Crystal  Space group  System  Functional  Result
L12 Pt3Zn  Pm-3m  (111) surface, ending in Pt3Zn over Pt3Zn  r²SCAN  outward relaxation of surface Pt atoms relative to the slab center -0.04 Å; outward relaxation of surface Zn atoms relative to the slab center -0.01 Å
O3-NaS2Ti  No. 166  (10-11) slab, half a plane of Na termination above S  r²SCAN  outward relaxation of surface Na atoms relative to the slab center 0.02 Å
O7Sc2Ti2  No. 12  (010) slab, Sc termination above 2 O  r²SCAN  outward relaxation of surface Sc atoms relative to the slab center -0.27 Å
ClGdMoO4  No. 12  (001) slab, O termination above Mo  r²SCAN  outward relaxation of surface O atoms relative to the slab center -0.09 Å
La6O12Sn  No. 2  (20-1) slab, O termination above 3 O  r²SCAN  outward relaxation of surface O atoms relative to the slab center -0.17 Å
Ba6Ga2O  No. 14  (010) slab, Ba termination above Ba and Ga  r²SCAN  outward relaxation of surface Ba atoms relative to the slab center -0.25 Å
Cs2HgO2  No. 139  (110) slab, Cs2HgO2 termination above Cs2HgO2  r2SCAN+rVV10  outward relaxation of surface O atoms relative to the slab center -0.10 Å; outward relaxation of surface Cs atoms relative to the slab center 0.03 Å; outward relaxation of surface Hg atoms relative to the slab center -0.09 Å
Ca2PdZn2  Immm  (001) surface, ending in Ca over PdZn2  r²SCAN  outward relaxation of surface Ca atoms relative to the slab center -0.16 Å
TiAl2  I41/amd  (001) surface, ending in Al over Ti  r²SCAN  outward relaxation of surface Al atoms relative to the slab center 0.02 Å
AgSeY2  No. 63  (110) slab, Ag termination above Y  r²SCAN  outward relaxation of surface Ag atoms relative to the slab center -0.12 Å
As2CdSn2  No. 166  (10-11) slab, half a plane of Cd termination above Sn  r2SCAN+rVV10  outward relaxation of surface Cd atoms relative to the slab center -0.91 Å
BaAl2Si2  Pnma  (001) surface, ending in Ba over Si  r²SCAN  outward relaxation of surface Ba atoms relative to the slab center -0.07 Å
delafossite CuO2Y  No. 166  (11-20) slab, CuO2Y termination above CuO2Y  r²SCAN  outward relaxation of surface Y atoms relative to the slab center -0.18 Å; outward relaxation of surface O atoms relative to the slab center -0.11 Å; outward relaxation of surface Cu atoms relative to the slab center -0.16 Å
Fe2O9Sr3W  No. 12  (001) slab, half a plane of Fe2O2 termination above O  r2SCAN+U  outward relaxation of surface Fe atoms relative to the slab center -0.20 Å; outward relaxation of surface O atoms relative to the slab center 0.09 Å
Heusler Ni2SnZr  -  (110) slab, Ni2SnZr termination above Ni2SnZr  r²SCAN  outward relaxation of surface Ni atoms relative to the slab center -0.19 Å; outward relaxation of surface Zr atoms relative to the slab center 0.06 Å; outward relaxation of surface Sn atoms relative to the slab center 0.11 Å
CDy3Sn  No. 221  (110) slab, half a plane of Dy termination above DySnC  r²SCAN  outward relaxation of surface Dy atoms relative to the slab center -0.32 Å